| Crystal | Symmetry | System | Method | Remark | ΔE_f [eV] |
|---|---|---|---|---|---|
| TaNb5As2P4 | Cm | neutral vacancy on the arsenic sublattice (VAs) (site 2 of 2), 36-atom supercell, elemental reference states | r2SCAN+SOC | doubtful: it includes the strain energy of another functional's geometry | 4.02 |
| Hf4TaSe10 | P-3m1 | neutral hafnium-on-selenium antisite (HfSe) (site 3 of 5), 45-atom supercell, elemental reference states | SevenNet-l3i5 (machine-learned potential) | doubtful: it includes the strain energy of another functional's geometry | 3.31 |
| NiAg2Cu4 | I4mm | neutral nickel-on-copper antisite (NiCu) (next to 12 Cu and 1 Ni), 35-atom supercell, elemental reference states | HSE06 | doubtful: it includes the strain energy of another functional's geometry | 0.24 |
| LaAuO3 | P21/m | neutral Cu interstitial, 30-atom cell, from the pure elements | r2SCAN | - | 1.89 |
| Cd5Zn2Se3Te4 | P1 | neutral zinc-on-tellurium antisite (ZnTe) (site 3 of 4), 28-atom supercell, elemental reference states | PET-MAD-S 1.6 (machine-learned potential) | - | 3.39 |
| Ta4W3Ru | Pmmm | neutral vacancy on the tungsten sublattice (VW) (site 2 of 2), 32-atom supercell, elemental reference states | r2SCAN | - | 3.02 |
| CrMo3C2N2 | P3m1 | neutral nitrogen-on-carbon antisite (NC) (next to 6 Mo), 32-atom supercell, elemental reference states | HSE06 | doubtful: it includes the strain energy of another functional's geometry | -0.60 |
| La4Rh3 | I-43d | neutral interstitial rhodium (Rh_{i}), supercell of 28 atoms, under rhodium-rich conditions | PET-OMat-S (machine-learned potential) | - | 0.12 |
| Sr3MoO6 | R-3 | neutral interstitial strontium (Sr_{i}), 40-atom supercell, elemental reference states | r2SCAN | - | 0.22 |
| Sr6IrPt | P-31c | neutral Pt-on-Ir antisite, 32-atom cell, from the pure elements | LDA | doubtful: it includes the strain energy of another functional's geometry | -1.64 |
| ordered Y3Sc0.5Ga0.5N4 | P2/m | neutral vacancy on the nitrogen sublattice (VN) (site 1 of 4), 32-atom supercell, elemental reference states | HSE06 | doubtful: it includes the strain energy of another functional's geometry | 2.89 |
| ZnN2H4Te | P21 | neutral vacancy on the hydrogen sublattice (VH) (site 1 of 4), 32-atom supercell, elemental reference states | PBEsol | - | 1.68 |
| CoTeBr | Pmmn | neutral tellurium-on-cobalt antisite (TeCo), 24-atom supercell, elemental reference states | HSE06 | doubtful: it includes the strain energy of another functional's geometry | 1.22 |
| Pb2HfTiO6 | Cm | neutral Pb vacancy (site 2 of 2), 30-atom cell, from the pure elements | rSCAN | doubtful: it includes the strain energy of another functional's geometry | 5.19 |
| KAuS3 | C2/c | neutral vacancy on the sulfur sublattice (VS) (4-fold site), 30-atom supercell, elemental reference states | r2SCAN | - | 0.47 |
| Co7Ge2Si2 | P-6m2 | neutral interstitial germanium (Ge_{i}), 33-atom supercell, elemental reference states | OFR2 | doubtful: it includes the strain energy of another functional's geometry | -0.72 |
| Nb5C4N | R-3m | neutral nitrogen-on-carbon antisite (NC) (site 2 of 2), 40-atom supercell, elemental reference states | GAM | doubtful: it includes the strain energy of another functional's geometry | -0.83 |
| HfPt3Se8 | P-3m1 | neutral vacancy on the selenium sublattice (VSe) (site 4 of 4), 36-atom supercell, elemental reference states | SevenNet-l3i5 (machine-learned potential) | doubtful: it includes the strain energy of another functional's geometry | 0.93 |
| RbTaSBr4 | C2 | neutral Br-on-S antisite, 28-atom cell, from the pure elements | HSE06+D3(BJ) | doubtful: it includes the strain energy of another functional's geometry | 0.10 |
| Na2PdH4 | I4/mmm | neutral Pd vacancy, 28-atom cell, from the pure elements | HSE06 | doubtful: it includes the strain energy of another functional's geometry | 2.38 |
| Pd5Se8 | I-4m2 | neutral Se interstitial, 26-atom cell, Pd-rich | HSE06 | doubtful: it includes the strain energy of another functional's geometry | 1.28 |
| Y3Sc2AlN6 | C2/m | neutral N vacancy (site 1 of 2), 36-atom cell, from the pure elements | r2SCAN | - | 3.64 |
| BaInTaO5 | C2/c | neutral vacancy on the barium sublattice (VBa), 32-atom supercell, elemental reference states | MS0 | doubtful: it includes the strain energy of another functional's geometry | 9.26 |
| Cd7HgSe7Te | Cm | neutral Se vacancy (site 6 of 7), 32-atom cell, from the pure elements | PET-OMat-S (machine-learned potential) | - | 1.66 |
| Y3PtAuAgIn3 | P3 | neutral indium-on-yttrium antisite (InY), 27-atom supercell, elemental reference states | r2SCAN | - | 2.11 |
| In2Ga4As5Sb | Pm | neutral In vacancy (next to 4 As), 24-atom cell, from the pure elements | r2SCAN+D3(BJ) | doubtful | 3.25 |
| YRhPtSi2 | I-4m2 | neutral rhodium-on-platinum antisite (RhPt), 25-atom supercell, elemental reference states | HSE06 | doubtful: it includes the strain energy of another functional's geometry | -0.41 |
| Co2PdNi6 | C2/m | neutral Pd-on-Ni antisite (next to 3 Co and 9 Ni), 36-atom cell, from the pure elements | PBEsol | - | 0.25 |
| Na2LiTlCl6 | R3 | neutral sodium-on-thallium antisite (NaTl), 40-atom supercell, elemental reference states | r2SCAN+D3(BJ)-ATM | doubtful: it includes the strain energy of another functional's geometry | 1.43 |
| LiYS2 | I41/amd | neutral vacancy on the yttrium sublattice (VY), 32-atom supercell, elemental reference states | PBEsol | doubtful | 9.51 |
| CsHSe | R3m | neutral H vacancy, 36-atom cell, from the pure elements | r2SCAN | - | 1.23 |
| TiCo2Cu | P4/mmm | neutral cobalt-on-titanium antisite (CoTi), 32-atom supercell, elemental reference states | r2SCAN | doubtful | 1.27 |